Computed values

formula, symmetry, system, method, remark, result
reaction Ti(CH3)2Cp2* → Ti(CH2)(CH3)Cp2* + H* on Si-terminated TiSi(210) (axes b < c < a), -, -, RPBE//rev-vdW-DF2, "the barrier may be too low, as DFT didn't follow the whole path", ETS − E(gas-phase reactant) 1.50 eV
amorphous InGaZnO4, -, one H2O molecule, PBE0-D3(BJ) on r2SCAN+rVV10 geometries, "not checked against measurements; a learned potential made the glass; for the intact gas, which may also react with the glass", "solution energy at the most stable site (relative to the free gas, negative if bound, median of 5 cells) -0.73 eV"
the reaction (EtCp)* → cyclo[C(CHCH3)CHCHCHCH]* + H* on Rh(211), -, -, optB88-vdW//rev-vdW-DF2, not checked against measurements, reaction energy at infinite separation of the adsorbed species -0.31 eV
copper diffusion in bulk face-centered cubic aluminum, -, -, RPBE, the same calculation in r2SCAN missed its lab check, "vacancy-mediated migration barrier of substitutional Cu on Al sites, as an Cu–vacancy pair 0.51 eV"
interstitial O₂ in amorphous Ga-Zn-O (Ga:Zn = 1:5), -, "at a site beside a void where it rests at charge 0 as a triplet O2 molecule, with O bonded to Zn at 2.29 Å, and O bonded to Zn at 2.44 Å", HSE, "a learned potential made the glass; not checked against measurements, and a related check on crystals missed; one site in one model", (0/-) defect level below the bottom of the conduction band 0.86 eV
perovskite SrHfO3 with 1 Ga for Hf and 1 F for O in 8 formula units, -, "lowest arrangement found, stress-free, space group P1, pseudocubic axes a ≤ b ≤ c, single domain at 0 K and fixed strain", DFT-LDA, not checked against measurements, ΔD/(ε0 ΔE) along c between E = ±1 MV/cm 28.4; ΔPc at 1 MV/cm 2.43 μC/cm2; energy storage density at 1 MV/cm along c 1.21 J/cm³
Y-O cleavage reaction in the wet etch of Y silicate by aqueous OH⁻ (model cluster Y(OH)₂(H₂O)-OSi(OH)₃), -, "hydrolysis reaction, 3 additional explicit waters, etchant concentration 1 mol/L", r2SCAN-D4/SMD//B3LYP-D4, "this method missed its lab check; includes the metal's uptake of water; the metal may hold too few waters; forms with a further bridge, which can be much lower, were left out", G(reactant complex) − G(separated reactants) at 25 °C -60.5 kJ mol⁻¹; ΔG(separated reactants → TS) at 25 °C for Y–O rupture -32.9 kJ mol⁻¹; Gibbs energy ΔG of the post-reactive complex relative to the reactants at infinite separation (25 °C) -35.1 kJ mol⁻¹
AlH₂(CH₃) adsorbed on an aluminum-terminated γ-TiAl(110) slab, -, -, rev-vdW-DF2, -, "ΔE_ZPE,ads 0.05 eV; net Bader charge of the adsorbate -1.16 e; work function change upon adsorption at one adsorbate per 1.37 nm² -0.02 eV; harmonic ν_max of the adsorbate 3010 1/cm"
Re3B, Cmcm, -, HSE, not checked against measurements; the lattice has imaginary phonons at 295 K in one or more functionals, "a-axis ρ₀λ figure of merit in the constant-mean-free-path approximation 7.35 ×10⁻¹⁶ Ω m²; ρλ along the b axis at constant λ 16.5 ×10⁻¹⁶ Ω m²; c-axis ρ₀λ figure of merit in the constant-mean-free-path approximation 8.28 ×10⁻¹⁶ Ω m²; directionally averaged resistivity–mean free path product, constant-λ approximation 9.46 ×10⁻¹⁶ Ω m²"
MgO, "Fm-3m, cubic", "under (001)[110] shear, all other stress components relaxed", r²SCAN, -, shortest Mg–O bond length at peak stress among bonds present in the unstrained crystal 2.05 Å; longest Mg-O distance at maximum stress among pairs that are neighbours in the undeformed lattice 2.30 Å
Si on the Al site at the (101)[010] symmetric tilt grain boundary in θ-CuAl₂, -, area per solute atom of 0.92 nm², GGA-PBEsol, not checked against measurements; a lower structure of the clean boundary exists, "Rice-Wang change in work of separation per solute atom, solute at its most stable site on either fracture surface (negative if embrittling) -0.18 eV"
fluorinated wurtzite ZnO(10-10) with 11.9 F/nm², -, "reaction Zn(hfac)* + F* → Zn vacancy + ZnF(hfac)(g) at a top Zn atom (originally bonded to 4 F and 1 O), 1.34 nm² surface cell", ωB97M-V//r2SCAN+rVV10, "not checked against measurements; the surface is metastable, as it has a lower form", ΔE_des of the etch product 2.51 eV
PbHgCa, "P6₃/mmc, hexagonal", r2SCAN-optimized geometry, PBEsol + Boltzmann transport with a constant relaxation time, the same calculation in r2SCAN missed its lab check on Hall coefficients for a constant mean free path, "weak-field ordinary Hall coefficient at 295 K with the magnetic field along the a axis -4.44 ×10⁻¹⁰ m³/C; low-field ordinary RH (295 K, H ∥ c) -4.66 ×10⁻¹⁰ m³/C; ordinary Hall effect (OHE) coefficient averaged over orientations at 295 K (weak field, negative for electrons) -4.51 ×10⁻¹⁰ m³/C"
amorphous SiO₂ with 4.1×10¹⁴ OH/cm², -, "reaction O-H* + Ru(chd)(CO)3 → O-Ru(CO)3(chd·H)* (Ru(chd)(CO)3 = tricarbonyl(1,3-cyclohexadiene)ruthenium) at a full inhibitor layer of trimethoxy(propyl)silane (bound by Si(nPr)(OMe)3 + H* → SiC5H13O2* + CH4O; 2.8 per nm²), less one molecule per cell,, 1.45 nm² supercell", rev-vdW-DF2//r2SCAN+rVV10, not checked against measurements; one patch of a glass that a learned potential made; the slab has a lower form, "transition-state energy referenced to the reactants at infinite separation 1.16 eV; barrier height measured from the adsorbed state 1.82 eV; TS energy on the inhibited surface relative to that on the uninhibited surface, each at its best site 1.20 eV; reaction energy with the products still adsorbed, referenced to the separated reactants 0.89 eV"
amorphous Hf₂Si₂O₅N₂ network, -, "reaction Hf-N + H2O → Hf-OH + H-N of one molecule with one Hf-N bond, at one 2.01 Å bond picked for a low transition state, with the attacked Hf bonded to 3 O and 2 N, and the leaving N to 4 Hf at angles of 96°, 103° and 151° to the bond, with the molecule beside it, before it reacts", r2SCAN+rVV10, a learned potential made the glass; other bonds change too, attacked-Hf Bader charge 2.45 e; net Bader charge on the departing N -1.73 e; Bader charge of the molecule-derived O -1.35 e; atoms-in-molecules (AIM) net charge of the transferred hydrogen 0.66 e
gaseous AlCl2(NH3)⁻, -, "singlet, in loosely held pieces, anion of: amminedichloroaluminium", ωB97X-D3(BJ), -, zero-point energy correction 1.038 eV; lowest harmonic vibrational wavenumber 16 1/cm; maximum harmonic vibrational wavenumber 3598 1/cm
HfO₂, "Pca2₁, orthorhombic", interstitial Ta, HSE, "a lower state may be missing; spin-orbit coupling matters here, and is left out; less sure for a partly filled d or f shell; the host's gap may be too narrow; this method missed its lab check", (4+/3+) defect level above the top of the valence band 3.14 eV; (4+/3+) defect level below the bottom of the conduction band 2.93 eV; (+/-) defect level above the top of the valence band 5.14 eV; (+/-) defect level below the bottom of the conduction band 0.93 eV
adsorbate cyclo[CH₂CH₂CH₂CHCH₂CH₂CHCH] on an IrAl(110) slab with Al and Ir both in the terminating layer, -, -, rev-vdW-DF2, -, smallest bond length between C of the adsorbate and Ir of the surface 2.20 Å; longest C-C bond length in the adsorbate 1.54 Å
diamond cubic Si, -, "interstitial F complexed with a substitutional Pt impurity, charge 0, spin 1/2, about Cs symmetry, nucleus: Pt with 4 Si at 2.25 to 2.35 Å, part of the defect and with the most spin", DD-PBE0 on HSE06 geometries, sensitive to the k-mesh, local spin population from Voronoi analysis 0.187 electrons
an adlayer of atomic N on Al/Ni-terminated NiAl(110), -, 0.94 nm² cell, rev-vdW-DF2, lies above a mixture of thinner and denser layers in rev-vdW-DF2, "surface work function at 4.3 adsorbates/nm² 4.99 eV; mean net charge per adsorbate from Bader analysis, coverage 4.3 per nm² -1.83 e"
two-atom system of uncharged S and Ba in free space, -, "lab energies for Ba on stationary S, classical scattering off the repulsive wall of the lowest electronic state found", scalar-relativistic r2SCAN, not checked against measurements, nuclear stopping cross-section Sn(E) at E = 528 eV 773 eV Å²; nuclear stopping cross-section Sn(E) at E = 1585 eV 1370 eV Å²; nuclear stopping cross-section Sn(E) at E = 5283 eV 2220 eV Å²; nuclear stopping cross-section Sn(E) at E = 15850 eV 3200 eV Å²
gaseous SnMe3(NMe2), -, name: (dimethylamido)trimethyltin, ωB97M-V//ωB97X-D3(BJ), -, N 2p weight in the hole orbital created by vertical ionization 70 %; H 1s weight in the hole orbital created by vertical ionization 17 %; C 2p weight in the hole orbital created by vertical ionization 8 %; root-mean-square orbital radius r_rms of the electron removed by vertical ionization 1.6 Å
fifth transition state in the aqueous cleavage of the Si-N bond of Si(NH2)2(OH)-NHSiH3 (a cluster model of silicon nitride) by water (helped by acetic acid), -, "3 further explicit waters, etchant at 1 mol/L, associative path; at this point: H transfer", B3LYP-D4/C-PCM, -, length of the Si–N bond to the leaving group 1.786 Å; magnitude of the imaginary wavenumber 699 1/cm
AlN(10-10) surface without adsorbates, -, "reaction Ge (adatom) + Al (top layer) → Ge (top layer) + Al (adatom) (an adatom's exchange into the top layer), 1.23 nm² surface cell", RPBE//r2SCAN+rVV10, not checked against measurements, barrier height 2.27 eV; activation energy for the back reaction 1.05 eV
perovskite SrTiO₃/LaAlO₃ (110) superlattice, -, "sublayers of 2 and 2 cation planes, respectively, stress-free P2/m structure", HSE06 on r2SCAN+rVV10 geometries, not checked against measurements, calculated energy gap 3.9 eV
reaction MoCp2(NH)* → MoCp2* + NH* on Mo/N-terminated β-Mo2N(001), -, -, harmonic transition-state theory on RPBE//rev-vdW-DF2, "the program warned about an electronic state; the barrier may be far too high, as the path may not begin at the reactant's lowest pose", log10(kf/s⁻¹) at 200 °C 4.7; log10(kf/s⁻¹) at 300 °C 6.1; log10(kf/s⁻¹) at 400 °C 7.2
W, Im-3m, "in shear on (112) along [11-1], other stresses relaxed", r²SCAN, past the first instability in r2SCAN, length of the most stretched W–W bond at 31.5% shear strain 3.213 Å; length of the most stretched W–W bond at 35% shear strain 3.273 Å; length of the most stretched W–W bond at 38.5% shear strain 3.338 Å; length of the most stretched W–W bond at 42% shear strain 3.407 Å
cyclo[C(CH2CH3)(Si)CHCHCHCH] adsorbed on Ni/Si-terminated NiSi(010) (axes b < a < c), -, -, rev-vdW-DF2, -, net Bader charge of the adsorbate -1.07 e; work function change upon adsorption at one adsorbate per 1.16 nm² -0.78 eV; harmonic ν_max of the adsorbate 3085 1/cm
CaF2(111), -, "reaction Ca* + F* + CH4(g) → Ca(CH3)* + HF(g) at a top Ca atom (originally bonded to 7 F), 1.52 nm² cell", ωB97M-V//r2SCAN+rVV10, not checked against measurements, reaction energy of the ligand uptake step 3.14 eV
"EtOH adsorbed on TiN(111), with a full layer of NH in the places of the next N", -, "undissociated, 1.08 molecules/nm²", r2SCAN+rVV10, an idealized termination, "d_min(H···N) for O-H···N hydrogen bonds donated by the adsorbate 2.25 Å; largest O-H bond length change, adsorbed minus free molecule 0.011 Å; largest adsorption-induced change in C-C bond length 0.010 Å"
"Y,V-codoped polar orthorhombic ZrO₂ (Pca2₁) with 9.38% Y and 9.38% V on the cation sites", -, "stress-free, one Zr₂₆Y₃V₃O₆₄ SQS, monodomain, 1 = long axis, 3 = polarization direction with fluorite as the nonpolar reference", r2SCAN+rVV10, not checked against measurements; the polar phase is strongly distorted, piezoelectric modulus e31 -3.00 C/m²; piezoelectric modulus e32 -2.98 C/m²; piezoelectric modulus e15 -1.20 C/m²; piezoelectric modulus e24 0.76 C/m²
CH3N(CH3)CH2CHN(CH2)CH2 adsorbed on Si-terminated NiSi2(111), -, -, r2SCAN+rVV10//rev-vdW-DF2, the same calculation in rev-vdW-DF2 missed its lab check, "reaction energy to form it from the gases CH₄, NH₃ and H₂ 5.85 eV"